First-principles data

MS0 gives the (0001) surface of intermetallic Ru3Co (P63/mmc, no. 194) (6.2 Å thick) a mean density of states in a window of roughly ±0.2 eV centred on E_F of 1.102 states/eV per atom.
r2SCAN predicts that the (110) surface of CrGeO4 (I41md, no. 109) (6.6 Å thick) has a mean density of states in a window of roughly ±0.2 eV centred on E_F of 0.312 states/eV per atom, a near-E_F spin polarization of 100 % and a maximum local spin moment of 2.308 μ_B.
r2SCAN predicts that the (0001) surface of intermetallic TaNi3 (P63/mmc, no. 194) (8.5 Å thick) has a mean density of states in a window of roughly ±0.2 eV centred on E_F of 0.641 states/eV per atom.
HSE06 gives the (11-20) surface of intermetallic LaAu2ZnAl2 (P-3m1, no. 164) (8.8 Å thick) (remark: doubtful) a mean density of states in a window of roughly ±0.2 eV centred on E_F of 0.451 states/eV per atom.